vdW-DF2 predicts that Hf(OiPr)4 adsorbed on TiN(111), with a full layer of NH in the places of the next N (adsorbed without dissociation, 0.68/nm²) (remark: an idealized termination) has a shortest bond from adsorbate Hf to surface N of 2.24 angstrom.
rev-vdW-DF2 gives HfCpN adsorbed on Hf/N-terminated HfN(100) (remark: the program warned about an electronic state) a shortest Hf–N bond length between adsorbate and surface of 2.15 angstrom, a shortest bond from adsorbate Hf to surface Hf of 2.99 angstrom, a shortest C–Hf bond length between adsorbate and surface of 2.79 angstrom, a shortest N–Hf bond length between adsorbate and surface of 1.95 angstrom, a maximum Hf-C bond length within the adsorbate of 2.65 angstrom and a longest C-C bond length in the adsorbate of 1.43 angstrom.